DFT results

## PtPdGeSi (Pmn21, no. 31), (100) facet, 5.4 Å film
PBE+SOC results
density of electronic states g(E) within roughly 0.2 eV on either side of the Fermi level: 0.491 states/eV per atom

## ZrPtSi2 (Pmn21), (100) surface, 6.1 Å film
BLYP results
density of electronic states g(E) within roughly 0.2 eV on either side of the Fermi level: 0.512 states/eV per atom

## AuPb2Sn2 (Aea2, no. 41), (100) facet, 10.4 Å film
DFT (PBEsol) results
density of electronic states g(E) within roughly 0.2 eV on either side of the Fermi level: 0.471 states/eV per atom

## TaNb5P6 (Imm2, no. 44), (010) facet, 15.1 Å film
r2SCAN meta-GGA results
density of electronic states g(E) within roughly 0.2 eV on either side of the Fermi level: 0.382 states/eV per atom

## CaCo2As2 (I4/mmm, no. 139), (101) facet, 7.5 Å film
DFT (PBE) results
density of electronic states g(E) within roughly 0.2 eV on either side of the Fermi level: 0.623 states/eV per atom
maximum spin magnetic moment on a single atom: 0.000 Bohr magnetons

## MnGaGe (P4/nmm, no. 129)
DFT (PBE) results
density of electronic states g(E) within roughly 0.2 eV on either side of the Fermi level: 0.594 states/eV per atom
maximum spin magnetic moment on a single atom: 1.907 Bohr magnetons
observed: ordered moment 1.66 μB (Cu2Sb type, for Mn, M(I) site)

## orthorhombic PtSi (Pnma), (100) surface, 5.6 Å film
DFT (PBEsol) results
density of electronic states g(E) within roughly 0.2 eV on either side of the Fermi level: 0.615 states/eV per atom

## TiSi2-type TiGe2, (001) facet, 11.0 Å film
DFT (PBEsol) results
density of electronic states g(E) within roughly 0.2 eV on either side of the Fermi level: 0.755 states/eV per atom

## TaN (P63/mmc, no. 194), (10-10) facet, 5.1 Å film
AM05 results
density of electronic states g(E) within roughly 0.2 eV on either side of the Fermi level: 0.530 states/eV per atom

## Zr3CN2 (P-3m1, no. 164), (10-10) facet, 5.6 Å film
DFT-LDA results
density of electronic states g(E) within roughly 0.2 eV on either side of the Fermi level: 0.510 states/eV per atom

## Ni3Sn (Pmmn, no. 59), (100) facet, 6.3 Å film
DFT (PBEsol) results
remark: doubtful
density of electronic states g(E) within roughly 0.2 eV on either side of the Fermi level: 1.129 states/eV per atom

## bcc Cr, (110) facet, 16.1 Å film
DFT (PBE) results
remark: doubtful
density of electronic states g(E) within roughly 0.2 eV on either side of the Fermi level: 0.854 states/eV per atom

## Ni2GeSi (Pmc21, no. 26), (010) facet, 11.3 Å film
DFT (PBE) results
density of electronic states g(E) within roughly 0.2 eV on either side of the Fermi level: 0.515 states/eV per atom

## Rh2CdPb3 (Fmm2, no. 42), (110) facet, 5.0 Å film
DFT (PBE) results
density of electronic states g(E) within roughly 0.2 eV on either side of the Fermi level: 0.588 states/eV per atom

## In (Im-3m, no. 229), (111) facet, 8.6 Å film
DFT-LDA results
remark: doubtful
density of electronic states g(E) within roughly 0.2 eV on either side of the Fermi level: 0.386 states/eV per atom

## LiAg2Cd (Fm-3m, no. 225)
r²SCAN+D3(BJ) results
density of electronic states g(E) within roughly 0.2 eV on either side of the Fermi level: 0.299 states/eV per atom
average v_F: 11.98 10⁵ m/s

## PtCu3 (C2/m, no. 12)
r²SCAN+rVV10 results
density of electronic states g(E) within roughly 0.2 eV on either side of the Fermi level: 0.338 states/eV per atom
average v_F: 7.164 10⁵ m/s

## Co2Pd, thin film exposing the (001) face, about 12 Å thick ({110} on the underlying cubic axes), with Fe for the outermost Co
DFT (PBE) results
density of electronic states g(E) within roughly 0.2 eV on either side of the Fermi level: 1.226 states/eV per atom
degree of spin polarisation around E_F: -77.45 %
maximum spin magnetic moment on a single atom: 3.037 Bohr magnetons

## Ti2SiGe3 (C2), (100) surface, 8.6 Å film
r2SCAN meta-GGA results
density of electronic states g(E) within roughly 0.2 eV on either side of the Fermi level: 0.450 states/eV per atom

## WSiC2 (R3m, no. 160), (11-20) facet, 9.3 Å film
DFT (PBE) results
density of electronic states g(E) within roughly 0.2 eV on either side of the Fermi level: 0.402 states/eV per atom

## WMoIn2As2 (C2/m), (100) surface, 14.0 Å film
DFT (PBEsol) results
density of electronic states g(E) within roughly 0.2 eV on either side of the Fermi level: 0.653 states/eV per atom

## PdSn4, thin film exposing the (110) face, about 8 Å thick, with Pb for the outermost Sn
DFT (PBEsol) results
density of electronic states g(E) within roughly 0.2 eV on either side of the Fermi level: 0.449 states/eV per atom

## Ta2NbAl9 (C2/m, no. 12), (100) facet, 4.2 Å film
WC results
density of electronic states g(E) within roughly 0.2 eV on either side of the Fermi level: 1.117 states/eV per atom

## TaSnS2Se2 (Pm, no. 6)
r²SCAN+D3(BJ) results
density of electronic states g(E) within roughly 0.2 eV on either side of the Fermi level: 0.385 states/eV per atom